Calculated properties

According to DD-r²SCAN, a Ru-for-Hf substitution in monoclinic HfO2 (total magnetic moment 1 μB for q = -3 and 0 μB for q = -4, metastable configuration at q = -3) (remark: one charge is never the lowest (negative U); a lower electronic state was found; the carrier changes its orbital on the way; one vibration describes it poorly; such barriers missed their lab check, and real ones can be far lower) has a ΔE_b for electron capture, q = -3 (classical, from potential energy curves along the configuration coordinate) of 0.15 eV and a nonradiative electron capture barrier in the Marcus approximation, charge state -3 before capture of 0.05 eV. At the RPBE on rescaled rev-vdW-DF2 geometries level, the NiAl(110) slab with one Sb atom substituted at the Ni site 2.1 Å below its Al/Ni-terminated surface (remark: the same calculation in rev-vdW-DF2 missed its lab check on pure metals; metastable, as a structure with a displaced host atom lies over 1 eV lower) shows a ΔE for host + SbH3(g) → host with Sb replacing one Ni + 3/2 H2(g) + Ni(s, ferromagnetic) of 2.13 eV and an impurity segregation energy, E(this site) − E(same site type 4.2 Å deep) of -0.81 eV. At the r2SCAN meta-GGA level, a Mn-for-Ga substitution in hexagonal GaN (μ_tot(q = +1) = 3 μB, μ_tot(q = 0) = 4 μB) (remark: such energies were too low in their lab check) shows an E_em for electron capture at q = +1 (vertical, if radiative) of 0.92 eV, a vertical absorption energy for exciting an electron from the defect at charge 0 to the conduction band of 2.09 eV, an E_em for hole capture at q = 0 (vertical, if radiative) of 0.27 eV and a vertical valence-band-to-defect transition energy, initial charge +1 of 1.44 eV. According to ωB97X-D3(BJ), gaseous Hf(OMe)4 (name: tetramethoxohafnium) has a zero-point vibrational energy of 4.519 eV. According to r²SCAN-D4//ωB97X-D3(BJ), the gas-phase reaction HfI4 + SiH3OH → Hf(OSiH3)I3 + HI (second reactant: a molecular model of a lone silanol, in its smallest model; surface modeled: silica) (remark: not checked against measurements) has an enthalpy of activation at 298 K (singlet pathway, from separated reactants) of -6.3 kJ/mol. According to B2GP-PLYP-D3(BJ)//ωB97X-D3(BJ), dissociative ionization of gas-phase CI3 by electron impact to give CI2⁺ + I + 2e⁻ (remark: not checked against measurements) has a thermodynamic threshold energy at 0 K of 10.00 eV. According to CCSD(T)//PBE0-D3(BJ), the gas-phase reaction Zn(OtBu)2 + HF → ZnF(OtBu) + tBuOH (remark: not checked against measurements; the saddle lies below the separated products; the reactants first form a complex; the barrier from the reactants' complex may be much higher) has an enthalpy of activation at 298 K (one step, relative to separated reactants) of -50.7 kJ/mol. According to HSE06 on r²SCAN geometries, an O atom (bonded to 1 In, 1 Ga and 2 Zn; 2.94 Å from the defect) at interstitial H (charge +1; as a hydroxyl; nearest metals Zn at 2.5 Å, Zn at 2.5 Å, In at 2.8 Å, Zn at 3.4 Å and In at 3.5 Å) in low-density a-InGaZnO4 model with ρ = 5.53 g·cm⁻³ (remark: such values missed their lab check; a learned potential made the glass) has a NQCC C_Q for ¹⁷O of -2.78 MHz. At the ωB97M-V/SMD//B3LYP-D4 level, the aqueous cleavage of the Si-C bond of Si(CH2SiH3)(OH)2-CH2SiH3 (a cluster model of SiC or SiCO) by water (helped by H2PO4⁻) (3 further explicit waters, etchant at 1 mol/L, an alternative to the lowest path found, direct path with no adduct) (remark: this method missed its lab check) shows an overall free-energy barrier ΔG‡ (25 °C, largest climb from the reactants or any earlier minimum) of 162.4 kJ/mol. At the r²SCAN+rVV10 level, wurtzite Al0.75Sc0.25N with 4.17% of the anions replaced by P (fully relaxed, single Al36Sc12P2N46 SQS) shows a density of 3.327 g/cm3, an ω_eff,⊥ of the polar phonons (⊥ c) of 602 cm⁻¹ and an effective polar phonon frequency (∥ c) of 506 cm⁻¹. At the HSE06 hybrid DFT level, Pt on Si's site next to interstitial C in diamond cubic Si (Fd-3m) (charge +1, spin 1/2, about Cs symmetry, nucleus: Pt with 5 Si at 2.40 to 2.68 Å, part of the defect, 3.6 Å from the atom with the most spin) (remark: transition-metal guests' couplings missed their lab check) shows an A_iso(¹⁹⁵Pt) of -7.74 MHz and an axial hyperfine parameter b for platinum-195 (defined by A∥ = a + 2b) of 15.3 MHz. At the rev-vdW-DF2 level, SiF/Ir(211) shows a shortest Si–Ir bond length between adsorbate and surface of 2.41 angstrom and a d(F–Si) in the adsorbate of 1.60 angstrom.